Calculations on the indium fluoride InF (space group I4/mmm) with DFT-LDA yield a calculated bandgap of 1.08 eV. Calculations on the calcium magnesium bismuth bromide CaMgBiBr (space group R3̄m) (same cell size and shape as CaMgBiI) with HISS+SOC yield a calculated bandgap of 1.58 eV. Calculations on CoPSe (space group P2₁3) with HLE16 yield a calculated bandgap of 0.49 eV. Calculations on the strontium niobium oxide Sr₂Nb₂O₇ (space group C2/m) with hybrid DFT (HSE06) yield a calculated bandgap of 5.68 eV. When Sr2Nb2O7 (phase not stated) is measured, the band gap is 3.9 eV (indirect, with tail to 3.4 eV, photoelectrolysis quantum efficiency).